DFT results

| compound | space group | system | functional | remark | result | expt. |
|---|---|---|---|---|---|---|
| gamma-O₈P₂Zn₃ | - | - | PBE0@PBE | - | calculated minimum vertical band gap 6.592 eV | - |
| HCl | Cmc21 | - | HSE06@PBE | - | calculated minimum vertical band gap 7.245 eV | - |
| platinum disulfide | - | 2D slab, in the unit cell of PtSe₂ | PBE | - | electron affinity 4.8 eV | - |
| Bi₄CaCd₄Sr | P2/m, No. 10 | (001) plane strained biaxially by -1.5% | PBEsol | - | cell volume per atom 30 Å^3/atom | - |
| NbO₅Ta | P2/m, No. 10 | -2.25% strain along the [010] axis, no transverse cell relaxation | PBEsol | - | energy relative to the unstrained structure 4.452 meV per atom; σ_uniaxial (tensile > 0) -3.327 GPa | - |
| hafnium carbide | P6₃mc, No. 186 | (0001) plane strained biaxially by -1.5% | PBE | doubtful | static dielectric constant ε0 20 | - |
| SiGe | Cm | -1.5% uniaxial strain along [100] | PBEsol | doubtful: the gap is so narrow that the bands may be crossed or inverted | calculated energy band gap 0.0 eV | Si0.5Ge0.5 (alloy, amorphous): optical gap 1.45 eV (film, hydrogenated a-Si,Ge:H, about 50 at.% Ge, glow discharge, Tauc plot) |
| NTiW | Cm, No. 8 | biaxially strained by -2.25% in the (001) plane, cell otherwise fixed | rev-vdW-DF2 | - | density of states within about 0.2 eV of the Fermi energy 0.348 states/eV per atom | - |